compound; symmetry; system; functional; result
MgSc₃Fe₂; P4/mmm; (101) facet, t_film = 11.9 Å; LDA; maximum site-projected spin moment 2.342 μB
HfNb2VC4; I4/mmm; (100) surface, 4.4 Å film; MACE-MPA-0 (machine-learned potential); γ_surf 1.79 J/m2
Hf₂Mo₃Ge₄; P2₁/c; -; r²SCAN; minimum distance between any two atoms 2.503 Å
B₂NP; Pmn2₁; (100) facet, t_film = 12.9 Å; PET-MAD-S 1.6 (machine-learned potential); γ_surf 0.08 J/m2